Computed values

HfZr3O8 in P2 by PBEsol → mean electron effective mass 1.46 m_e
SnGeC2 in Cm, +1% biaxial strain in the (001) plane by TASK → mean electron effective mass 0.19 m_e
LuInAl2O6 in Cm by PBE → mean electron effective mass 0.35 m_e
α-Si3N4, +1.6% biaxial strain in the (0001) plane by LDA → mean electron effective mass 0.72 m_e; vs experimental value: Si3N4 (amorphous): electron mass = 0.5 m_e (film, approximate value)
LaLuAl2O6 in I-42m by AM05 → mean electron effective mass 0.73 m_e
MgInSe2I in P2/m by r2SCAN → mean electron effective mass 0.17 m_e
MgZnSSe in P3m1, +2% biaxial strain in the (0001) plane, other dimensions held by PBE → mean electron effective mass 0.20 m_e
hexagonal diamond Si in P63/mmc by LDA → mean electron effective mass 0.27 m_e; vs experimental value: Si (phase not stated): electron mass = 0.19 m_e (light electrons (smaller of two masses))
LaAlO3 in P3m1 by rSCAN → mean electron effective mass 0.41 m_e
GeBi3SbTe7 in P3m1, +1.2% biaxial strain in the (0001) plane by LDA → mean electron effective mass 0.12 m_e
Ga2PAs in Pm, +2.4% biaxial strain in the (010) plane, other dimensions held by PBE (remark: doubtful: the gap is so narrow that the bands may be inverted) → mean electron effective mass 0.03 m_e
CdZn5S5Se in P3m1 by PBE → mean electron effective mass 0.15 m_e
MoSSe, sheet, -0.8% uniaxial strain in its plane, at right angles to a shortest lattice vector by PBE → mean electron effective mass 0.53 m_e
Sr2ZrPbO6 in Amm2 by PBEsol+U → mean electron effective mass 0.26 m_e
HfZrTi2O8 in P2 by TPSS (remark: doubtful) → mean electron effective mass 3.64 m_e
MoS3, free-standing 2D crystal by PBEsol (remark: doubtful) → mean electron effective mass 1.03 m_e
Zr4S7Se in R3m by BLYP → mean electron effective mass 0.33 m_e
Al2AsSb in P3m1 by LDA (VWN) (remark: doubtful: the gap is so narrow that the bands may be inverted) → mean electron effective mass 0.09 m_e
Ge3Si3N8 in R-3m by GLLB-SC → mean electron effective mass 0.35 m_e
InGa3P4 in Cm, +3.6% biaxial strain in the (100) plane by PBEsol → mean electron effective mass 0.11 m_e
In2GaAl2P5 in Cm by AM05 (remark: doubtful) → mean electron effective mass 0.37 m_e
Ga2AlB3N6 in Amm2 by PBEsol+D3(BJ) → mean electron effective mass 0.48 m_e
BiSb3Te6, free-standing 2D crystal, +0.5% biaxial strain in its plane by PBE+D3(BJ) → mean electron effective mass 0.10 m_e
InGa5P3As3 in Pm, -1.5% uniaxial strain along [100] by PBEsol → mean electron effective mass 0.06 m_e
Cd7ZnSe8 in P3m1, +3.6% shear strain between [11-20] and [0001] by PBEsol → mean electron effective mass 0.06 m_e
YAlN2 in P-4m2 by LDA → mean electron effective mass 0.36 m_e
YAl2N3 in P-3m1 by LDA → mean electron effective mass 0.34 m_e
2H-WS2, +1.5% biaxial strain in the (0001) plane by optB88-vdW → mean electron effective mass 0.47 m_e
Tl2Ga2SeTe3 in Cmmm by PBE (remark: doubtful) → mean electron effective mass 0.16 m_e
RbCaInP2 in P-4m2 by PBEsol+D3(BJ) → mean electron effective mass 0.21 m_e
Rb4SeS4 in P-43m by PBEsol → mean electron effective mass 1.87 m_e
HfTi2SiO8 in P2/m by PBEsol → mean electron effective mass 1.06 m_e